DFT results

| crystal | space group | system | theory | remark | result |
|---|---|---|---|---|---|
| HZO (HfZrO4) | Pc | F-Sc pair (FO–ScHf), chemically ordered alloy, most stable configuration at every charge state | DFT-r2SCAN | not checked against measurements | algebraically smallest eigenvalue of P_ij, the elastic dipole tensor, in the 0 charge state (positive if the crystal expands) -1.9 eV; median of the three elastic dipole tensor eigenvalues for the defect with charge 0 (positive when the crystal tends to expand) 1.0 eV; largest principal value of the elastic dipole tensor in charge state 0 (positive for lattice expansion) 2.4 eV |
| a-Ga-Zn-O (cation ratio Ga:Zn = 5:1) | - | O atom (bonded to 3 Ga; 3.00 Å from the defect) at an O vacancy (charge +2; the missing O was bonded to 3 Ga; nearest metals Ga at 2.0 Å, Ga at 2.1 Å, Ga at 2.7 Å, Ga at 2.7 Å and Zn at 3.2 Å) | DFT-r2SCAN | such values missed their lab check; a learned potential made the glass | NQCC C_Q for ¹⁷O 4.85 MHz; quadrupolar asymmetry 0.53 |
| hydroxylated monoclinic HfO2(-111), with 2.3 terminal OH, 2.3 bridging OH and 2.3 H2O per nm² | - | surface Hf atom (bonded to 6 O, and to O of the adsorbate; 1.9 Å below the adsorbate-free surface's top heavy atom) beside intact adsorbed HCOOH, coverage 0.76 per nm² | HSE06 ΔSCF on r²SCAN+rVV10 geometries | its lab check passed, but had no case like this; at best metastable, as a reacted form is lower; less sure for a transition metal in a compound | ΔE_B(Hf 4f7/2) relative to the substrate line 0.34 eV |
| gas-phase reaction SiF4 + (CH3)3CNH2 → SiF3NHC(CH3)3 + HF | - | - | transition-state theory with Eckart tunneling on PBE0-D3(BJ)//ωB97X-D3(BJ) | the same calculation in ωB97M-V missed its lab check on rates | log₁₀ of the second-order rate constant (cm³ molecule⁻¹ s⁻¹) in the infinite-pressure limit at 100 °C -26.1; log₁₀ of the second-order rate constant (cm³ molecule⁻¹ s⁻¹) in the infinite-pressure limit at 200 °C -23.6; log₁₀ of the second-order rate constant (cm³ molecule⁻¹ s⁻¹) in the infinite-pressure limit at 300 °C -22.0; log₁₀ of the second-order rate constant (cm³ molecule⁻¹ s⁻¹) in the infinite-pressure limit at 400 °C -20.9 |
| Co atom inserted into amorphous Si4O5N2 | - | charge state +3, E_F at midgap, averaged over the lowest-energy site of each cell | PBEsol on r²SCAN geometries | not checked against measurements; a learned potential made the glass; charge or spin leaves the guest in some cells; an electronic state is unsure | solution energy relative to bulk Co 7.44 eV; solution energy relative to a free Co atom 1.62 eV |
| rutile tin dioxide | P4_2/mnm | substitutional Y on the Sn site (YSn), charge 0, spin 1/2, about Cs symmetry, nucleus: O with 3 Sn at 2.06 to 2.10 Å, 2.84 Å from the atom with the most spin, mean of 2 alike | r²SCAN on HSE06 geometries | - | ¹⁷O NQCC 5.72 MHz; Voronoi spin population of the atom 0.040 electrons |
| interstitial O atom close to the interface of amorphous HfO2 with single-layer MoS2 | - | 0.1 Å into the monolayer MoS2 from interface 2, bonded to 3 Hf at charge +2, bonded to 3 Hf at charge -2 | HSE06+D3(BJ) | one site in one model; one charge is only metastable; includes a wider rearrangement of the stack; the defect moves or rebonds away from this site; its depth differs with its charge; this method missed its lab check | (0/-1) charge transition level above the VBM of monolayer MoS2 2.77 eV; ε(0/-1) below the CBM of monolayer MoS2 -0.65 eV; Fermi level above the amorphous HfO2 VBM at which charge states 0 and -1 have equal formation energy 3.67 eV; (0/-1) charge transition level below the CBM of amorphous HfO2 1.88 eV |
| P42/nmc tetragonal ZrO2 containing 6.25% lanthanum and 6.25% tantalum on the metal sites | - | epitaxially strained to the (001) plane of the polar phase at -2% biaxial strain, in its own lowest-energy orientation, single Zr28La2Ta2O64 SQS | r²SCAN+rVV10 | this method missed its lab check | ΔE relative to the polar Pca2_1 film -7.0 meV per formula unit |
| a-In-Ga-O (cation ratio In:Ga = 1:2) | - | O atom (bonded to 4 Ga at 1.97 to 2.06 Å), pristine, quenched model 5 | LAK on r²SCAN geometries | such values missed their lab check; a learned potential made the glass | NQCC C_Q for ¹⁷O 2.11 MHz |
| solid Dy(thd)3(bipy) | - | crystal of discrete molecules packed in P-1, 2 f.u. in the primitive cell | rev-vdW-DF2 | this method missed its lab check on differences between like compounds; probably too high, as the crystal has no thermal expansion or disorder | entropy of sublimation at 298 K and 1 bar 344 J/(mol K) |
| amorphous SiO2 with a surface OH density of 4.1 nm⁻² | - | C atom (in C2H5OSi; bonded to 3 H and C) of the adsorbed product of the step O-H* + (O)2Si(OEt)2* → (O)3Si(OEt)* + EtOH (earlier: Si(OEt)4 binds at O-H and loses OEt as EtOH, then the grafted group loses OEt as EtOH to another O-H), 0.69 nm⁻² coverage | r²SCAN+rVV10 | one small patch, and a learned potential made the glass; the surface is metastable, as it has a lower form; the product may have lower forms | bonded C–H distance 1.09 Å; C-C bond distance 1.51 Å; vertical distance above the highest heavy atom of the adsorbate-free surface 3.0 Å |
| Cu2O(111) (clean surface) | - | C atom (in C3H9Si; bonded to 3 H and Si, and to Cu of the surface) of reacted SiMe3Cl (split into C3H9Si (on Cu and O) and Cl (on Cu)), 0.81 nm⁻² coverage | HSE06 ΔSCF on r²SCAN+rVV10 geometries | its lab check passed, but had no case like this; another termination may be more stable; the surface is metastable, as it has a lower form; includes a rearrangement of the slab; other products may be lower | C 1s BE (vs. E_vac of the adsorbate-free surface, one-point calibration to experiment) 289.81 eV |
| AlN in the flat-layer P6_3/mmc-type hexagonal structure (planarity imposed), with Mg on 16.7% and Ti on 16.7% of cation sites | - | epitaxially strained to the (0001) plane of the wurtzite phase at +1% biaxial strain, single Al32Mg8Ti8N48 SQS | DFT (LDA) | the same calculation in HSE06 missed its lab check | calculated band gap (counting any defect levels) 0.3 eV |
| post-reaction complex of the ligand exchange Al(C2H5)2(CH3) + Zn(C2H5)2 → Al(C2H5)3 + Zn(C2H5)(CH3) in the gas phase | - | singlet state | ωB97X-D3(BJ) | - | interatomic distance R(Al-C) for the bond cleaved during the reaction 2.17 Å; Mayer bond index of the Al-C bond that the reaction cleaves 0.51; interatomic distance R(Zn-C) for the bond cleaved during the reaction 3.72 Å; Mayer bond index of the Zn-C bond that the reaction cleaves 0.00; d(Al–C) for the bond formed by the reaction 1.97 Å; Mayer bond order (MBO) of the Al–C bond created during the reaction 1.07 |
| amorphous multicomponent oxide with In, Ga and Zn cations in a mole ratio of 10:1:1 | - | Ga atom (bonded to 4 O; 3.36 Å from the defect) at interstitial H (charge +1; as a hydroxyl; nearest metals In at 2.8 Å, Zn at 2.8 Å, In at 2.9 Å, Ga at 3.4 Å and In at 3.7 Å) | DFT-r2SCAN | not checked against measurements; a learned potential made the glass; includes a lasting rearrangement of the glass; without the cell's charged background, about 0.2 eV higher per unit of positive charge; with the core hole its sign may differ | initial-state ΔBE(Ga 1s) vs. the Ga mean in the defect-free film 0.04 eV; initial-state Ga 1s core-level binding energy shift relative to the same atom in the defect-free structure 0.16 eV |
| stibnite antimony trisulfide | Pnma | substitutional vanadium on the Sb site, Wyckoff position 4c, coordinated by 5 S at an average distance of 2.70 Å | r²SCAN+rVV10 | - | closest vanadium–sulfur distance, charge state +2 2.10 Å; V displacement from the ideal lattice site, charge state +2 0.72 Å; closest vanadium–sulfur distance, charge state +1 2.12 Å; V displacement from the ideal lattice site, charge state +1 0.73 Å; closest vanadium–sulfur distance, charge state 0 2.34 Å; V displacement from the ideal lattice site, charge state 0 0.35 Å |